First-principles data

We ran r²SCAN on orthorhombic ZrIrSi (Pnma, No. 62) and found that its Fermi velocity is 3.03 10⁵ m/s. We ran r²SCAN on tetragonal Zr3In4 (P4/mbm, No. 127) and found that its Fermi velocity is 2.35 10⁵ m/s. We ran r²SCAN on ThPaPt2 (P21/c) and found that its Fermi velocity is 2.68 10⁵ m/s. When triclinic Ti2Mo3Si3 (P1, No. 1) is calculated with r2SCAN+rVV10, the Fermi velocity is 1.99 10⁵ m/s, the lowest plasma frequency of any direction is 1.78 eV, the resistivity times mean free path is 29.5 10⁻¹⁶ Ω m², the resistivity times mean free path, along the best axis is 27.1 10⁻¹⁶ Ω m², the resistivity times mean free path, along the worst axis is 32.3 10⁻¹⁶ Ω m² and the highest plasma frequency of any direction is 2.01 eV. When trigonal Zr8Ti2Sb7 (P-31m, No. 162) is calculated with r²SCAN, the Fermi velocity is 2.27 10⁵ m/s. We ran r²SCAN on hexagonal Nb2V3Ga (P63/mmc, No. 194) and found that its Fermi velocity is 2.62 10⁵ m/s. When hexagonal Zr5Rh3 (P63/mcm, No. 193) is calculated with r²SCAN, the Fermi velocity is 2.60 10⁵ m/s. When Ta2V3Ga (Cmcm) is calculated with r²SCAN, the Fermi velocity is 2.45 10⁵ m/s. When orthorhombic Pa3Tc3Ga8 (Immm, No. 71) is calculated with r²SCAN, the Fermi velocity is 2.77 10⁵ m/s. When hexagonal Ca2Y3Ge3 (P63/mcm, No. 193) is calculated with r²SCAN, the Fermi velocity is 3.12 10⁵ m/s. When orthorhombic HfNiSi3 (Cmmm, No. 65) is calculated with r²SCAN, the Fermi velocity is 6.24 10⁵ m/s. We ran r²SCAN on tetragonal Pa2HfIn4 (P4/mbm, No. 127) and found that its Fermi velocity is 2.52 10⁵ m/s. We ran r²SCAN on tetragonal Pa3Ir (I-42m, No. 121) and found that its Fermi velocity is 1.57 10⁵ m/s. We ran r²SCAN on La3Pt (Pnma) and found that its Fermi velocity is 2.47 10⁵ m/s. We ran r²SCAN on hexagonal LaMgPt (P-62m, No. 189) and found that its Fermi velocity is 3.41 10⁵ m/s. We ran r²SCAN on Co2SbAs (P-6m2) and found that its Fermi velocity is 5.32 10⁵ m/s. When orthorhombic Zr2Rh (Fddd, No. 70) is calculated with r²SCAN, the Fermi velocity is 2.11 10⁵ m/s.